DFT results

formula; space group; case; theory; result
InLuSr2Te4; P2/m, monoclinic; -; mBJ; "threshold energy for strong absorption (10 per micrometer) 2.197 eV; spectral reflectance at 589 nm 29.20 %; refractive index at a wavelength of 589 nm 3.298; absorption index k at 589 nm 0.397; refractive index at a wavelength of 193 nm 1.011; absorption index k at 193 nm 2.022"
V2Ti2C3; R3m, rhombohedral; (0001) plane strained biaxially by +2%; GGA-PBEsol; computed electronic band gap 0.00 eV
PbCu6; R-3m, rhombohedral; -; MACE-MPA-0 (machine-learned potential); formation energy per atom 0.17 eV/atom
NiPt3Co4; Immm, orthorhombic; -; EAM (force field); minimum optical phonon frequency ω_min at the Γ point (imaginary modes negative) 89.37 cm-1
CuSn3O4; Amm2, orthorhombic; -; r2SCAN+rVV10; cell volume per atom 16.9 A^3/atom
Pd2Al3; P63/mmc; -; MS0; cell volume per atom 16.8 A^3/atom
Mg2Hg3S4Se; Imm2; -; GGA-PBEsol; cell volume per atom 24.9 A^3/atom
Ru5IrTaTi; Pmm2, orthorhombic; -; PET-OMat-S (machine-learned potential); B_0 250 GPa